First-principles data

AlCl3-adsorbed fluorinated α-Al2O3(0001) slab with 5.1 terminal and 5.1 bridging F per nm², adsorbed as the whole molecule, 0.73 per square nanometre | HSE06-D3//r2SCAN+rVV10 (remark: not checked against measurements; counts from the monomer, though the vapour can be largely dimers) | electronic adsorption energy ΔE_ads, exothermic negative -1.62 eV
reaction CH2FCHF2(g) → CH2FCF2(g) + H(g), parent molecule: 1,1,2-trifluoroethane | B2GP-PLYP-D3(BJ)//ωB97X-D3(BJ) (remark: not checked against measurements) | BDE at 0 K 4.21 eV
LuCoGa5 intermetallic (P4/mmm, tetragonal), after r2SCAN structural relaxation | PBEsol + Boltzmann transport with a constant mean free path (remark: the same calculation in r2SCAN missed its lab check; the mean Hall coefficient's sign depends on the scattering that is assumed) | weak-field ordinary Hall coefficient at 295 K with the magnetic field along the a axis 1.77 ×10⁻¹⁰ m³/C | initial slope dρ_H/dB of the ordinary Hall resistivity at 295 K for B ∥ c (negative if electron-like) -2.32 ×10⁻¹⁰ m³/C | ordinary RH at 295 K (low-field limit, directional average, negative if electron-like) 0.407 ×10⁻¹⁰ m³/C
MoO(CH2CHCH2)_ads on molybdenum (110) | rev-vdW-DF2 | net QTAIM charge on the adsorbate -1.45 e | adsorption-induced work function change at a coverage of one adsorbate per 1.12 nm² -0.61 eV | ω_max of the adsorbate (harmonic) 3054 cm-1
interstitial Cl in amorphous In-Ga-Zn oxide (In:Ga:Zn = 1:4:1), at a site where it rests at charge -1 as a chloride ion, with Cl bonded to Ga at 2.32 Å, In at 2.61 Å, Fermi level at the conduction band minimum, against ½Cl2 | HSE06 (relaxed in HSE06) (remark: a learned potential made the glass; not checked against measurements; one site in one model; includes a lasting rearrangement of the glass) | energy of formation for charge state -1 -1.73 eV
cubic diamond (C), N–H complex (N_{C}–H_{i}), lowest-energy configuration for each charge state | r²SCAN | (+/0) level relative to the valence band maximum 0.42 eV | rate of change with pressure of ET − EV for the (+1/0) level 1 meV/GPa | ∂(E_CBM − ε(+1/0))/∂P 5 meV/GPa
amorphous RuO2 film on Ru(0001) bearing 3.8 OH/nm² (model of the native oxide on Ru), HfCl4 adsorbed on a full inhibitor layer of aniline (bound by aniline + OH* → C6H6N* + H2O; 3.8 per nm²), less one molecule per cell,, 1.57 nm² supercell | transition-state theory on rev-vdW-DF2//r2SCAN+rVV10 (remark: not checked against measurements; its electronic state is in doubt; one patch of a glass that a learned potential made; with estimated vibrations) | Arrhenius activation energy Ea,des for desorption of the intact molecule, T = 250 °C 1.10 eV | common logarithm of k_des in s⁻¹ for the molecularly adsorbed species leaving intact at 150 °C 5.6 | common logarithm of k_des in s⁻¹ for the molecularly adsorbed species leaving intact at 250 °C 8.1 | common logarithm of k_des in s⁻¹ for the molecularly adsorbed species leaving intact at 350 °C 9.8
CHCHCHC* → CHCHC* + CH* on Al-terminated RuAl(100) | harmonic transition-state theory on r2SCAN+rVV10//rev-vdW-DF2 (remark: the same calculation in rev-vdW-DF2 missed its lab check on barriers) | log10 of the rate constant of the forward reaction in s⁻¹ at 200 °C -1.1 | log10 of the rate constant of the forward reaction in s⁻¹ at 300 °C 1.4 | log10 of the rate constant of the forward reaction in s⁻¹ at 400 °C 3.1 | log₁₀(k_−1/s⁻¹), reverse step, per site with θ = 1 for each reacting adsorbate, T = 300 °C 6.3